First-principles data

| Crystal | Case | Method | Ge-C distance (center to ligand) [Å] | Ge-Cl distance (center to ligand) [Å] | Smallest C-Ge-Cl angle [degrees] | Largest C-Ge-Cl angle [degrees] | Smallest Cl-Ge-Cl angle [degrees] | Largest Cl-Ge-Cl angle [degrees] |
|---|---|---|---|---|---|---|---|---|
| gaseous Ge(CH2SiMe3)Cl3 | name: trichloro(trimethylsilylmethyl)germane | ωB97X-D3(BJ) | 1.909 | 2.132 | 111 | 114 | 106 | 107 |